Calculated properties

hydroxylated α-Al2O3(0001) surface with 15.3 bridging OH groups per nm², F atom (bonded to 2 Al of the surface) of reacted PF5 (split into F4HOP (with OH from the slab, with no bond to the surface) and F (on Al)), adsorbed at a surface density of 0.73 × 10¹⁴ per cm²; PBEsol ΔSCF on r²SCAN+rVV10 geometries (remark: its lab check passed, but had no case like this; other products may be lower); F 1s core-level binding energy (CLBE, from the surface's pre-adsorption vacuum level, aligned to one measured peak) 689.43 eV